HSE06+SOC predicts that hole transport in Cu2Ga2Te3S in #5 has a thermopower at 300 K for a doping level of 1e+18 cm⁻³ of 445 μV K⁻¹, a thermopower at 300 K for a doping level of 1e+19 cm⁻³ of 257 μV K⁻¹, a thermopower at 300 K for a doping level of 1e+20 cm⁻³ of 107 μV K⁻¹ and a thermopower at 300 K for a doping level of 1e+21 cm⁻³ of 37 μV K⁻¹. HSE06+SOC predicts that anti-NiAs-type NbN has an undoped conductivity σ along lattice vector a divided by scattering time τ at 300 K of 150 ×10¹⁸ per Ω m s, an undoped conductivity σ along lattice vector a divided by scattering time τ at 600 K of 160 ×10¹⁸ per Ω m s, an undoped conductivity σ along lattice vector a divided by scattering time τ at 900 K of 160 ×10¹⁸ per Ω m s, a c-axis electrical conductivity per relaxation time σ/τ of the undoped material at 300 K of 240 ×10¹⁸ per Ω m s, a c-axis electrical conductivity per relaxation time σ/τ of the undoped material at 600 K of 240 ×10¹⁸ per Ω m s and a c-axis electrical conductivity per relaxation time σ/τ of the undoped material at 900 K of 240 ×10¹⁸ per Ω m s. r2SCAN+SOC predicts that hole transport in Sr3CaPtO6 in #167 (remark: The holes are so heavy that they may hop rather than move in bands, which the calculation assumes) has a thermopower at 300 K for a doping level of 1e+18 cm⁻³ of 744 μV K⁻¹, a thermopower at 300 K for a doping level of 1e+19 cm⁻³ of 546 μV K⁻¹, a thermopower at 300 K for a doping level of 1e+20 cm⁻³ of 348 μV K⁻¹ and a thermopower at 300 K for a doping level of 1e+21 cm⁻³ of 154 μV K⁻¹. r2SCAN meta-GGA predicts that Bi4FeS7 in #12 (remark: without LO-TO splitting) has an ω_max(Γ) of 304 1/cm. r2SCAN+U predicts that BaNiP2O7 in #2 has an enthalpy of formation of -2.62 eV atom⁻¹. r2SCAN meta-GGA predicts that ThRhGa in #189 has an energy below which phonons contribute half of the electrical resistivity at 77 K of 11 meV. r2SCAN+rVV10 gives KPb2(CO3)2F in P63/mmc a mean K on-site force constant of 62 N/m, a mean Pb on-site force constant of 93 N/m, a mean C on-site force constant of 866 N/m, a mean O on-site force constant of 367 N/m and a mean F on-site force constant of 52 N/m. HSE06+SOC predicts that electrons in the conduction band of BaHfV2O8 in #164 has a thermopower at 600 K for a doping level of 1e+18 cm⁻³ of -673 μV K⁻¹, a thermopower at 600 K for a doping level of 1e+19 cm⁻³ of -475 μV K⁻¹, a thermopower at 600 K for a doping level of 1e+20 cm⁻³ of -284 μV K⁻¹ and a thermopower at 600 K for a doping level of 1e+21 cm⁻³ of -127 μV K⁻¹. r2SCAN meta-GGA gives Li3SbS3 in #33 a max. phonon frequency of 446 1/cm, a highest Γ-point LO phonon wavenumber of 446 1/cm, a mean vibrational frequency of 230 1/cm, a Debye temp. (from avg. phonon frequency) of 440 K, a max. phononic bandgap width of 11 1/cm and a vibrational energy at 0 K of 42.7 meV per atom. r2SCAN+SOC predicts that electrons in the conduction band of elpasolite Rb2NaBiF6 has a thermopower at 300 K for a doping level of 1e+18 cm⁻³ of -677 μV K⁻¹, a thermopower at 300 K for a doping level of 1e+19 cm⁻³ of -479 μV K⁻¹, a thermopower at 300 K for a doping level of 1e+20 cm⁻³ of -285 μV K⁻¹ and a thermopower at 300 K for a doping level of 1e+21 cm⁻³ of -118 μV K⁻¹. r2SCAN+U gives CaMnSnO4 in #74 an rms atomic displacement of calcium per Cartesian direction at 298 K of 0.085 Å, an rms atomic displacement of manganese per Cartesian direction at 298 K of 0.089 Å, an rms atomic displacement of tin per Cartesian direction at 298 K of 0.070 Å and an rms atomic displacement of oxygen per Cartesian direction at 298 K of 0.089 Å. r2SCAN meta-GGA predicts that GaAl2P3 in #9 has a hole polaron coupling constant (Froehlich alpha) of 0.322, a stabilisation energy of the hole polaron of 18 meV, a hole-polaron mass m_pol of 0.63 m0 and an average LO phonon energy of 56 meV.